Ti3Mo2Ir in Cmmm was studied in r2SCAN, where its absorption cross section per unit volume of a small sphere in water from 400 to 700 nm equals 11 μm²/μm³ and its absorption cross section per unit volume of a small sphere in water from 700 to 1350 nm equals 4.8 μm²/μm³.